Simulation summary

GGA-PBEsol run on Ti diffusion along the Σ5(210)[001] symmetric tilt GB in bcc W (remark: the same calculation in r2SCAN missed its lab check) finished: ΔE_seg (reference: most stable solute site in bulk W, negative = segregation favored) = 0.00 eV